First-principles data

Compound & Symmetry & Theory & Remark & Formation energy [eV/atom] \\
\hline
cubic ScPb$_{2}$TaO$_{6}$ & No. 225 & TPSS & - & -2.4 \\
Cd$_{2}$BiPS$_{6}$ & No. 36 & SevenNet-0+D3(BJ) (machine-learned potential) & - & -0.5 \\
LiAlS2 & R3m & PET-MAD-S 1.6 (machine-learned potential) & - & -1.4 \\
LuCuBi$_{2}$ & No. 129 & AM05 & doubtful: it includes the strain energy of another functional's geometry & -0.3 \\
Zr$_{4}$Ta$_{4}$SiGe$_{3}$ & No. 6 & r2SCAN & - & -0.7 \\
YAl$_{5}$As$_{5}$Se & No. 1 & r2SCAN+SOC & doubtful: it includes the strain energy of another functional's geometry & -0.6 \\
RbHgBr3 & Pm-3m & PET-OMAD-S (machine-learned potential) & - & -1.1 \\
MnFe$_{3}$PdNi$_{5}$ & No. 25 & r2SCAN & doubtful: it relaxed to a cell whose proportions differ from the given one's by over 8% & -0.1 \\